Simulation summary

DFT (PBE) predicts that PtCo$_{2}$TiSi$_{4}$ (space group Pm, No. 6) (-3% strain along [100], no Poisson relaxation) has a density of states within about 0.2 eV of the Fermi energy of 0.565 states/eV per atom, an energy difference ΔE with respect to the unstrained lattice of 11.14 meV atom⁻¹ and a longitudinal stress in uniaxial tension (+) or compression (−) of -8.818 GPa.

SevenNet-0 (machine-learned potential) gives CoCuSn2 (space group Pnnm) a G$_{VRH}$ of 28.03 GPa and a modulus of elasticity (Hill average) of 76.60 GPa.

DFT (PBE) gives Ge$_{2}$SSe (space group R$\bar{3}$m, No. 166) (at 0.5 gigapascals) a mean atomic volume of 21 Å³/atom.

DFT (PBE) gives AgLaOS (space group P3m1, No. 156) (strained +4.5% in shear between [1$\bar{1}$00] and [0001]) an energy difference ΔE with respect to the unstrained lattice of 1.289 meV atom⁻¹ and a σ$_{shear}$ of 0.408 GPa.